WSSe, free-standing 2D crystal; DFT-PBEsol; hole mass (harmonic mean over directions) 0.426 m_e
barium tin titanium oxide Ba$_{2}$SnTiO$_{6}$ in Amm2; DFT-r2SCAN; volume 13.6 Å³ per atom
intermetallic IrIn$_{2}$ in Fddd; SevenNet-0 (machine-learned potential); volume 20.6 Å³ per atom
intermetallic Ag$_{2}$CuIn$_{3}$Sn$_{2}$ in Pm, [010]–[100] shear strain: +0.75%; DFT-PBE; density of states within about 0.2 eV of the Fermi level 0.377 states/eV per atom; energy relative to the unstrained cell 0.013 meV/atom; shear stress 0.042 GPa
ordered InGa$_{0.5}$Al$_{1.5}$PN$_{2}$ in P1; rev-vdW-DF2; computed smallest direct gap 1.413 eV
ordered GaP$_{0.6}$Sb$_{0.4}$ in R3m; DFT-r2SCAN; volume 23.5 Å³ per atom
TaNbCN in P3m1; DFT (LDA); volume 10.9 Å³ per atom
palladinite (PdO); DFT (LDA); lowest optical phonon at the zone centre (negative if imaginary) 162.0 cm⁻¹
ordered Si$_{0.5}$Sn$_{0.5}$ in R-3m, under biaxial strain of +2% in the (11-20) plane; DFT (LDA); energy relative to the unstrained cell 8.831 meV/atom; mean in-plane stress, positive in tension 2.609 GPa
ordered Hf$_{0.5}$Zr$_{0.5}$O$_{2}$ in Pc, [100] axis strained uniaxially by -1%; DFT-r2SCAN; energy relative to the unstrained cell 0.817 meV/atom; uniaxial stress, positive in tension -2.224 GPa
TiZrPTe2, sheet, +2.4% uniaxial strain in its plane, at right angles to a shortest lattice vector; DFT-PBE; work function 5.03 eV
rhombohedral V$_{2}$O$_{3}$, [0001] axis strained uniaxially by +2.4%; DFT-PBE; magnetic moment 0.44 μB per atom
niobium vanadium nitride NbVN$_{2}$ in Pmm2; DFT-PBEsol; formation energy -1.32 eV per atom
RuNi2Cu2 in C2/m, +3% biaxial strain in the (100) plane; DFT (LDA); density of states within about 0.2 eV of the Fermi level 1.551 states/eV per atom; spin polarisation near the Fermi level -5.25 %; largest spin moment on one atom 0.293 μB
lead zirconium titanium oxide Pb$_{3}$ZrTi$_{2}$O$_{9}$ in Pm; DFT-PBE (remark: doubtful: it includes the strain energy of another functional's geometry); formation energy -2.34 eV per atom
ordered Ba$_{0.5}$Sr$_{0.5}$MnO$_{3}$ in Fm-3m; DFT-r2SCAN (remark: not the ground state; doubtful: it includes the strain energy of another functional's geometry); formation energy -2.54 eV per atom
lead cadmium selenide PbCdSe$_{2}$ in P4/mmm, pressurized to 1.5 GPa; SCAN; volume 25.4 Å³ per atom
Ag$_{2}$SiTeO$_{6}$ in R3, under biaxial strain of +1.2% in the (0001) plane; DFT (LDA); mean in-plane stress, positive in tension 3.440 GPa
lanthanum yttrium scandium oxide LaYSc$_{2}$O$_{6}$ in Pm, pressurized to 1.5 GPa; SevenNet-l3i5 (machine-learned potential); volume 13.8 Å³ per atom
intermetallic NbAl in R-3m; DFT-r2SCAN; density of states within about 0.2 eV of the Fermi level 0.668 states/eV per atom; mean Fermi velocity 4.989 10⁵ m/s
AlTaO4 in Cmmm, +1% biaxial strain in the (100) plane; HSE06@PBE; computed smallest direct gap 3.805 eV
sodium silver bromide NaAg$_{4}$Br$_{5}$ in C2/m, under biaxial strain of +0.8% in the (001) plane; GFN1-xTB (tight binding); energy relative to the unstrained cell 0.442 meV/atom; mean in-plane stress, positive in tension 0.365 GPa
LaCo2GeSi in I4mm, -2.25% biaxial strain in the (110) plane; DFT-PBE; volume 16.3 Å³ per atom
Al$_{3}$PAs$_{2}$ in Imm2, [010] axis strained uniaxially by +2%; DFT-PBEsol (remark: without LO-TO splitting); highest zone-center phonon 409 cm⁻¹